Calculations on the (010) MoNiSi surface (space group Pnma) (9.0 Å film) with PBEsol yield an E_surf of 2.96 J m⁻².
Calculations on the (100) Lu2Au2Sn surface (space group P42/mnm) (11.6 Å film) with r2SCAN yield an E_vac − E_F of 3.72 eV.
Calculations on MgCd2Sn2Se5 (space group R3m) with v2-sregTM yield a N(E) within ~0.2 eV of E_F of 0.034 states/eV per atom.
With HSE06, we obtain for neutral V_Mg (next to 12 Mg, 1 Ni and 1 Sr) in SrMg11Ni (space group C2/m) (52-atom cell) a N(E) within ~0.4 eV of E_F of 0.454 states/eV per atom.
Calculations on neutral V_W (next to 7 Nb and 1 W) in Nb13W3 (space group Amm2) (32-atom cell) with r2SCAN+SOC yield a N(E) within ~0.4 eV of E_F of 1.108 states/eV per atom.
With optB86b-vdW, we obtain for Pt_S (site 1 of 3) in titanium trisulfide (TiS3) (space group P21/m) (1 in 24) (remark: doubtful: it includes the strain energy of another functional's geometry) a substitutional energy of 1.27 eV.
With BEEF-vdW, we obtain for CsTlCdTiO4 (space group I-4) (remark: doubtful: the cell and its end members may not have kept one structure) an E_mix (ref. Cs2CdTiO4 and Tl2CdTiO4, both I-4) of -0.738 meV per atom.
With PET-OMat-S (machine-learned potential), we obtain for Ni_Mn (site 1 of 2) in YScMn2CSi2 (space group Cm) (1 in 8) a substitutional energy of -0.11 eV.
Calculations on Bi4As4Se8TeS3 (space group Pm) with rev-vdW-DF2 (remark: doubtful: the gap is so narrow that the bands may be inverted) yield an orientationally averaged effective hole mass (harmonic average) of 0.234 m₀.
With r2SCAN+SOC, we obtain for the (0001) Ru6Pt surface (space group R-3m) (15.4 Å film) a N(E) within ~0.2 eV of E_F of 1.077 states/eV per atom.
With PBEsol+DMFT, we obtain for the (11-20) Cr2SbTe6 surface (space group P-31m) (3.5 Å film) (remark: not the ground state) a maximum dynamically screened moment of a d shell in the paramagnetic state of 4.106 μ_B and a largest instantaneous d-shell moment m_inst of 4.207 μ_B.
Calculations on H substituting for O in scheelite-type SrMoO4 (space group I41/a) (2.5% H) with PBEsol (remark: doubtful: differences from other cells or methods may come from unequal k-meshes, smearings or other settings) yield a highest spin moment of any atom of 0.415 μ_B.
With HSE06, we obtain for neutral Ta_Nb in ordered TiTa2.5Nb0.5 (space group I4/mmm) (32-atom cell, from the pure elements) (remark: doubtful: it includes the strain energy of another functional's geometry) an E_form of -0.01 eV.
With r2SCAN+rVV10, we obtain for the (101) surface of Ni5Ga4Al (space group P4/mmm) (8.5 Å film) a N(E) within ~0.2 eV of E_F of 0.581 states/eV per atom.
Calculations on Rb2CuCl2Br2 (space group Cmce) with r2SCAN yield a highest spin moment of any atom of 0.523 μ_B.
Calculations on HfNb5Pd4Al6 (space group Amm2) with r2SCAN yield a cell volume per atom of 17.0 Å^3/atom.
Calculations on the (10-10) surface of CePtIn (space group P-62m) (6.5 Å film) with HSE06 yield an E_vac − E_F of 2.89 eV.
With r2SCAN+SOC, we obtain for Pd3AuBi2Sb6 (space group R-3) a N(E) within ~0.4 eV of E_F of 0.387 states/eV per atom.
Calculations on neutral Ir_Ga (site 1 of 2) in MgScIr4Ga2 (space group P4/mmm) (32-atom cell, from the pure elements) with optB88-vdW (remark: doubtful: it includes the strain energy of another functional's geometry) yield an E_form of 2.85 eV.
With LDA, we obtain for Ni7Sn8 (space group P2/m) a N(E) within ~0.4 eV of E_F of 0.425 states/eV per atom.
Calculations on Mg3Cd3S2Se4 (space group Cm) with LDA yield a calculated maximum bandgap in the neighbourhood of the Fermi energy of 1.298 eV and a calculated energy of the lowest unoccupied state relative to the highest occupied state of 1.298 eV.
With HLE17, we obtain for the (11-20) SrRuFeO6 surface (space group P312) (5.0 Å film) a highest spin moment of any atom of 3.165 μ_B.
With r2SCAN, we obtain for In2GaPBi2 (space group F222) a cell parameter a of 6.312 Å, a b of 6.314 Å, a lattice parameter c of 19.13 Å, a volumetric mass density of 6.519 g cm⁻³, a mean nearest-neighbour (NN) spacing of 2.682 Å and a mean Ga–neighbor distance (4 nearest neighbors) of 2.735 Å.
Calculations on the (10-11) IrPt surface (space group R-3m) (7.1 Å film) with PET-OMat-S (machine-learned potential) yield an E_surf of 2.07 J m⁻².